Formula & Space group & System & Theory & Result & experiment \\
\hline
SnSb2Te4 & P6_3mc & (0001) facet & r2SCAN+rVV10 & specific surface energy 0.2 J m⁻² & - \\
LuPtSn & F-43m & - & LDA & volume 22 Å³ per atom & - \\
platinum(IV) sulfide (PtS2) & P-3m1 & - & HSE06 & theoretical direct gap E_g^dir 1.34 eV & - \\
HfVSi & P4/nmm & - & r2SCAN, from the Fermi surface & average plasma frequency ω_p 3.82 eV & - \\
MgGa2SiN4 & R-3 & - & r2SCAN & theoretical direct gap E_g^dir 2.75 eV & - \\
B2 RuAl & Pm-3m & - & r2SCAN & ρ 8.02 g/cm3; signed distance to the hull of all other phases (positive above) -74 meV/atom; cohesive energy 5.66 eV atom⁻¹; total DOS at the Fermi energy 0.77 per eV per atom & density = 7.87 g/cm³ (CsCl type (B2), theoretical density) \\
TlCuZrS3 & Cmcm & temperature: 900, bands: hse06, carriers: electrons, doping: 19 & perturbation theory (r2SCAN) & electronic dielectric constant supplied to AMSET 9.4 & - \\
AgAl2SbTe2 & I-4m2 & - & DD-r2SCANH with spin-orbit coupling & theoretical band gap 1.4 eV & - \\
SrPb3Se4 & Pm-3m & - & r2SCAN+rVV10 & modulus of elasticity in shear 29 GPa; Young modulus 73 GPa & - \\
Na3Fe2CoAs3 & Pmmn & - & r2SCAN & net magnetization 0.0 Bohr magnetons per atom & - \\
CsNdCuTe3 & P2_1/m & (10-1) facet & r2SCAN+rVV10 & specific surface energy 0.3 J m⁻² & - \\
YTh2N3 & P-3m1 & - & r2SCAN & net magnetization 0.0 Bohr magnetons per atom & - \\
MgGaAlO4 & Imma & - & r2SCAN & r2SCAN-BTE phonon thermal conductivity at 300 K, maximised over all directions 27.56 W/mK & - \\
Na4Zn3V3O12Cl & P-43n & - & r2SCAN & volume 17 Å³ per atom & - \\
Bi2Sn2S5 & P-3m1 & - & r2SCAN+rVV10 & bulk modulus B_0 41 GPa & - \\
SrZr(BO3)2 & R-3 & - & HSE06, on the structure from r2SCAN, of the electrons alone, at long wavelengths & birefringence Δn calculated with HSE06 0.133; n_HSE06 1.755 & - \\
anatase HfO2 & I41/amd & - & a calculation of effective masses (r2SCAN on HSE06's structure, without spin-orbit coupling) & m*_e along the lightest axis 0.48 mₑ; heaviest principal electron mass 2.04 mₑ; DOS effective mass of electrons m_de 0.77 mₑ; splitting between the lowest and next conduction bands at the conduction band minimum 0.95 eV; closest approach in energy of the next band to the lowest conduction band in the vicinity of the CBM 0.93 eV; energy of the lowest opposite-spin conduction state above the conduction band minimum 0.00 eV & - \\
ZrSn2O6 & P4_2/mnm & temperature: 300 & r2SCAN & r2SCAN-BTE phonon thermal conductivity at 300 K, maximised over all directions 29.55 W/mK; directionally averaged lattice thermal conductivity κ_l at 300 K for a monoisotopic composition (Peierls–Boltzmann equation, r2SCAN) 25.96 W/mK; Γ_4ph/Γ_total of heat-carrying phonons at 300 K (r2SCAN, BTE) 3.8 %; phonon mean free path at 50% cumulative lattice thermal conductivity at 300 K (BTE, r2SCAN) 79.5 nm; κ_L along a at 300 K (BTE, r2SCAN) 22.71 W/mK; κ_ph(300 K) parallel to b from the Peierls–Boltzmann equation at the r²SCAN level 22.71 W/mK & - \\
ordered ZnSe0.5S0.5 & P-4m2 & - & r2SCAN & formation energy per atom -0.9 eV atom⁻¹ & - \\
KGaAs4 & Pnma & - & HSE06 & theoretical band gap 0.9 eV & - \\
LiVMo2Se6 & P6_3/mcm & temperature: 300, mass of: Li, mass: 1.0 & Boltzmann equation in r2SCAN, with Li's mass set to 1 & coherence fraction κ_C/(κ_P + κ_C) at 300 K from r2SCAN BTE calculations with one element's mass modified 0.92 %; r2SCAN BTE 4ph share of heat-carrying phonon scattering at T = 300 K with mass substitution on one element 4.0 %; phonon MFP at 50% κ_L accumulation at 300 K from the r2SCAN BTE with the atomic mass of one element modified 120.3 nm; BTE-calculated LTC along the a axis at 300 K using r2SCAN with one element assigned a different mass 35.28 W/mK; b-axis lattice thermal conductivity at 300 K (BTE, r2SCAN) with the atomic mass of one element changed 35.28 W/mK; lattice thermal conductivity along the c axis at 300 K (BTE, r2SCAN, one element's mass modified) 2.28 W/mK & - \\
MgSn2Te3 & P-3m1 & (01-13) surface & r2SCAN+rVV10 & specific surface energy 0.4 J m⁻² & - \\
CsMo2O6 & R3m & - & r2SCAN+rVV10 & formation energy per atom -2.2 eV atom⁻¹ & - \\
Hf2TiNbN4 & R-3m & - & r2SCAN & bulk modulus B_0 283 GPa & - \\
LiCrTe2 & I4_1/amd & - & r2SCAN & net magnetization 0.8 Bohr magnetons per atom & - \\
InSiSe3 & P-31m & - & r2SCAN+rVV10 & volume 25 Å³ per atom & - \\
BaSr3Zn4Sn19 & R3m & - & r2SCAN+rVV10 & bulk modulus B_0 46 GPa & - \\
Ag2Al7 & P-31m & (11-20) surface & r2SCAN & workfunction 4.4 eV & - \\
NaInSb2 & P21 & - & r2SCAN+rVV10 & volume 32 Å³ per atom & - \\
Tb2CoGeO6 & P2_1/c & - & r2SCAN+rVV10 & formation energy per atom -2.8 eV atom⁻¹ & - \\
ScGeTe & P-3m1 & - & r2SCAN & ρ 5.12 g/cm3; cohesive energy 4.20 eV atom⁻¹; total DOS at the Fermi energy 0.186 per eV per atom & - \\
YZr2N3 & P-3m1 & - & r2SCAN & modulus of elasticity in shear 150 GPa; Young modulus 370 GPa & - \\